P$_{3}$H$_{5}$F$_{10}$ (P1, #1); r²SCAN+D4; calculated density 2.13 g/cm3; formation energy ΔE$_{cp}$ relative to the most competing phases -2 meV atom⁻¹